DFT results

Calculations on SrScS₂F (P4/mmm, no. 123) with r²SCAN yield a bulk elastic modulus of 78 GPa.
Calculations on ZnCN₃H₆I₃ (P1, no. 1) with r2SCAN+rVV10 yield a bulk elastic modulus of 13 GPa.
Calculations on CrFe₄Al₃ (P4/mmm, no. 123) with r²SCAN yield a bulk elastic modulus of 140 GPa.
Calculations on barium ditelluride (C2/c, no. 15) with r2SCAN+rVV10 yield a bulk elastic modulus of 28 GPa.
Calculations on MgIr (C2/m, no. 12) with r²SCAN yield a bulk elastic modulus of 141 GPa.
Calculations on TiAg₄ (I4/m, no. 87) with r²SCAN yield a bulk elastic modulus of 111 GPa.
Calculations on Ta6CoRu5 (C2/m) with r²SCAN yield a bulk elastic modulus of 257 GPa.
With r²SCAN, we obtain for Sc₂CoCuIn₄ (Amm2, no. 38) a bulk elastic modulus of 85 GPa.
Calculations on MgAu₂Zn₂Ga₂ (C2/m, no. 12) with r²SCAN yield a bulk elastic modulus of 88 GPa.
Calculations on NbPd₆Cu (P4/mmm, no. 123) with r²SCAN yield a bulk elastic modulus of 190 GPa.
Calculations on Y6SnP3S2 (C2/m) with r²SCAN yield a bulk elastic modulus of 83 GPa.
With r2SCAN+U, we obtain for lithium manganese hydroxysulfate (P2₁/c, no. 14) a bulk elastic modulus of 50 GPa.
With r²SCAN, we obtain for Cu₂Ag₃Zn₄ (C2/m, no. 12) a bulk elastic modulus of 114 GPa.
Calculations on CoZn2 (Cmcm) with r²SCAN yield a bulk elastic modulus of 134 GPa.
Calculations on Y₃Mg₂Ru (Cmmm, no. 65) with r²SCAN yield a bulk elastic modulus of 56 GPa.
Calculations on LaNi4Sb2 (P42/mnm) with r²SCAN yield a bulk elastic modulus of 119 GPa.
With r2SCAN+rVV10, we obtain for AgPSe₂ (P2₁2₁2₁, no. 19) a bulk elastic modulus of 8 GPa.
Calculations on PrPdHg (P-62m) with r²SCAN yield a bulk elastic modulus of 87 GPa.
With r²SCAN, we obtain for Co₂MnSi (P4/mmm, no. 123) a bulk elastic modulus of 232 GPa.
Calculations on LaRhGe3 (I4mm) with r²SCAN yield a bulk elastic modulus of 105 GPa.
Calculations on CuAsTe₂ (Pnma, no. 62) with r2SCAN+rVV10 yield a bulk elastic modulus of 39 GPa.
With r2SCAN+rVV10, we obtain for La₃GeBi (Cmcm, no. 63) a bulk elastic modulus of 46 GPa.
With r²SCAN, we obtain for Mg₉In₂Ga (P4/mmm, no. 123) a bulk elastic modulus of 46 GPa.
With r2SCAN+rVV10, we obtain for C30H34O2 (P-1) a bulk elastic modulus of 12 GPa.